With r²SCAN+rVV10, we obtain for the Mössbauer signal from 121Sb nuclei in monoclinic C13SbN2H11Br2 (space group No. 8) an isomer shift against InSb (Sb) of -5.41 mm/s, a quadrupole coupling (Sb) of 30.80 mm/s, a field gradient Vzz (Sb) of -70.3 ×10²¹ V/m² and a field gradient's asymmetry (Sb) of 0.06.
Calculations on the Mössbauer signal from 121Sb nuclei in tetragonal Pt5GeSb (space group No. 123) with r2SCAN yield an isomer shift against InSb (Sb) of 2.92 mm/s, a quadrupole coupling (Sb) of 1.23 mm/s, a field gradient Vzz (Sb) of -2.81 ×10²¹ V/m² and a field gradient's asymmetry (Sb) of 0.00.
With r2SCAN, we obtain for the Mössbauer signal from 121Sb nuclei in cubic BaLaMgSbO6 (space group No. 216) an isomer shift against InSb (Sb) of 8.71 mm/s and a quadrupole coupling (Sb) of 0.00 mm/s.
Calculations on the Mössbauer signal from 121Sb nuclei in tetragonal Ag2SnSbSe4 (space group No. 139) with r²SCAN+rVV10 yield an isomer shift against InSb (Sb) of -5.58 mm/s, a quadrupole coupling (Sb) of 1.09 mm/s, a field gradient Vzz (Sb) of -2.48 ×10²¹ V/m² and a field gradient's asymmetry (Sb) of 0.00.
With r2SCAN, we obtain for the Mössbauer signal from 121Sb nuclei in orthorhombic BiAl2SbO8 (space group No. 65) an isomer shift against InSb (Sb) of 8.45 mm/s, a quadrupole coupling (Sb) of 3.40 mm/s, a field gradient Vzz (Sb) of -7.75 ×10²¹ V/m² and a field gradient's asymmetry (Sb) of 0.46.
With r2SCAN, we obtain for the Mössbauer signal from 121Sb nuclei in monoclinic nickel antimonide sulfide (space group No. 14) an isomer shift against InSb (Sb) of -2.18 mm/s, a quadrupole coupling (Sb) of -12.65 mm/s, a field gradient Vzz (Sb) of 28.8 ×10²¹ V/m² and a field gradient's asymmetry (Sb) of 0.36.
Calculations on the Mössbauer signal from 121Sb nuclei in tetragonal CaY2Sb2 (space group No. 127) with r²SCAN+rVV10 yield an isomer shift against InSb (Sb) of 1.48 mm/s, a quadrupole coupling (Sb) of -0.29 mm/s, a field gradient Vzz (Sb) of 0.65 ×10²¹ V/m² and a field gradient's asymmetry (Sb) of 0.09.
Calculations on the Mössbauer signal from 121Sb nuclei in orthorhombic Ta12Sn3Sb (space group No. 47) with r2SCAN yield an isomer shift against InSb (Sb) of 3.71 mm/s, a quadrupole coupling (Sb) of 0.29 mm/s, a field gradient Vzz (Sb) of -0.67 ×10²¹ V/m² and a field gradient's asymmetry (Sb) of 0.63.